## PbSi2Ge3 [#8]
PBE results
density of states within about 0.4 eV of the Fermi level: 0.117 states/eV per atom